Calculated properties

When an O atom (bonded to 2 Ga and 1 Zn; 2.97 Å from the defect) at an O vacancy (charge 0; the missing O was bonded to 2 Ga and 2 Zn; nearest metals Ga at 1.5 Å, Zn at 1.5 Å, Ga at 1.9 Å, Zn at 2.9 Å and Ga at 3.5 Å) in amorphous Ga-Zn oxide (Ga:Zn = 1:2) is calculated with DFT (r2SCAN) (remark: not checked against measurements; a learned potential made the glass; with the core hole its sign may differ), the O 1s XPS binding energy shift (initial-state approximation) referenced to the mean of all O sites in the defect-free film is -0.06 eV and the initial-state O 1s core-level binding energy shift relative to the same atom in the defect-free structure is -0.12 eV. We ran HSE06 on r2SCAN geometries (VASP) on Ti replacing B at the coherent twin interface with (111) twin plane in boron phosphide [F4̄3m] (a rotation twin, charge +1) (remark: not checked against measurements; uncertain by about 0.005 eV from the potential step across the fault) and found that its dopant segregation energy at the site closest to the fault plane, taken from the side of the polar fault with the lower dopant energy, negative values meaning segregation is favored is 0.187 eV and its minimum segregation energy over sites near the planar fault, for the side of the polar fault on which the defect has the lower energy, negative if bound to the fault is -0.258 eV. We ran LAK on r2SCAN geometries on an O atom (bonded to 3 In and 1 Ga; 2.51 Å from the defect) at an O vacancy (charge +2; the missing O was bonded to 1 In, 2 Ga and 1 Zn; nearest metals In at 1.9 Å, Ga at 2.2 Å, Zn at 2.2 Å, Ga at 2.3 Å and Zn at 2.9 Å) in a-InGaZnO (In:Ga:Zn = 2:1:1) (remark: such values missed their lab check; a learned potential made the glass) and found that its ¹⁷O C_Q is 4.28 MHz. We ran DD-PBE0 on HSE06 geometries on a Pt-on-Hf substitution in ordered Hf₀.₅Zr₀.₅O₂ [Pc] (polar orthorhombic phase, Hf and Zr in alternate (001) planes, charge -3, spin 1/2, about C1 symmetry, nucleus: Zr with 7 O at 2.02 to 2.33 Å and 1 Pt at 2.77 Å, 2.77 Å from the atom with the most spin) (remark: hardly checked against measurements for such a metal; this charge is never the stable one; the isotropic part is numerically unsure by about 3 MHz; the isotropic part lacks core polarization) and found that its ⁹¹Zr isotropic hyperfine coupling constant is 2.96 MHz.